UO2(O2) [I4/mmm, tetragonal]
functional: r²SCAN+rVV10
formation enthalpy: -1.91 eV atom⁻¹

PbZrO3 [Ima2]
functional: PBEsol
formation enthalpy: -2.53 eV atom⁻¹

BaZnBr4 [I41/a]
functional: r²SCAN+rVV10
formation enthalpy: -1.77 eV atom⁻¹

LaRh6GaGe3 [Amm2, orthorhombic]
functional: r2SCAN
formation enthalpy: -0.77 eV atom⁻¹

Ta3Nb2As4 [Cm]
functional: r2SCAN
formation enthalpy: -0.65 eV atom⁻¹

BiScGeTe4 [P21/m]
functional: r²SCAN+rVV10
formation enthalpy: -0.59 eV atom⁻¹

Tl2GaAlTe4 [I-42m, tetragonal]
functional: r²SCAN+rVV10
formation enthalpy: -0.49 eV atom⁻¹

TlBF4 [I41/amd]
functional: r2SCAN
formation enthalpy: -2.82 eV atom⁻¹

ZnThTeO6 [P312, trigonal]
functional: r²SCAN+rVV10
formation enthalpy: -2.31 eV atom⁻¹

YNiSn [Pnma, orthorhombic]
functional: r2SCAN
formation enthalpy: -0.71 eV atom⁻¹

Ni3Ga4 [Ia-3d, cubic]
functional: r2SCAN
formation enthalpy: -0.41 eV atom⁻¹

Au2CuAl [Fm-3m]
functional: r2SCAN
formation enthalpy: -0.26 eV atom⁻¹

LaTiNb8 [P4/nmm, tetragonal]
functional: PBE
formation enthalpy: 0.04 eV atom⁻¹

KNaO2 [P63/mmc, hexagonal]
functional: r2SCAN
formation enthalpy: -1.18 eV atom⁻¹

CaGa2O4 [Cmcm]
functional: r2SCAN
formation enthalpy: -2.41 eV atom⁻¹

ScNi2Si2 [I4/mmm, tetragonal]
functional: r2SCAN
formation enthalpy: -0.81 eV atom⁻¹

PbVO3Cl [Pnma, orthorhombic]
functional: r²SCAN+rVV10
formation enthalpy: -2.14 eV atom⁻¹

TbRhSb [Pnma, orthorhombic]
functional: r2SCAN
formation enthalpy: -1.13 eV atom⁻¹

CaLaCuO4 [I4mm, tetragonal]
functional: r2SCAN
formation enthalpy: -2.50 eV atom⁻¹

Y2BiO4I [P4/mmm]
functional: r2SCAN
formation enthalpy: -2.56 eV atom⁻¹

LaB3O6 [P21/c, monoclinic]
functional: r2SCAN
formation enthalpy: -2.98 eV atom⁻¹

RbLiO [Pnma, orthorhombic]
functional: r2SCAN
formation enthalpy: -1.52 eV atom⁻¹

Zn3S2F2 [I-4m2, tetragonal]
functional: r²SCAN+rVV10
formation enthalpy: -1.64 eV atom⁻¹

Li2BaGeS4 [I-42m, tetragonal]
functional: r²SCAN+rVV10
formation enthalpy: -1.47 eV atom⁻¹

Si4BC4P [P3m1, trigonal]
functional: r2SCAN
formation enthalpy: -0.28 eV atom⁻¹

HfNI [P4/nmm, tetragonal]
functional: r²SCAN+D4
formation enthalpy: -1.57 eV atom⁻¹

PbSbF9 [C2/c]
functional: optB86b-vdW
formation enthalpy: -2.08 eV atom⁻¹

Sc2W3N6 [P63/mcm]
functional: r2SCAN
formation enthalpy: -1.31 eV atom⁻¹

K2ZrO3 [C2/m]
functional: r²SCAN+rVV10
formation enthalpy: -2.74 eV atom⁻¹

TaAs [P-6m2]
functional: r²SCAN+rVV10
formation enthalpy: -0.66 eV atom⁻¹

ScRh2Te4 [C2/m, monoclinic]
functional: r2SCAN
formation enthalpy: -0.73 eV atom⁻¹

Bi2CuFeO6 [R3, rhombohedral]
functional: r2SCAN
formation enthalpy: -1.22 eV atom⁻¹